Calculations on P-3m1 Ni2In3(10-10) on R-3m CdCN2(01-12) with r2SCAN+rVV10 with HSE06 band edges (remark: this method failed a lab check: a barrier's change between two metals on one substrate) yield a Φ_Bn of 2.13 eV and a Φ_Bp of 1.47 eV.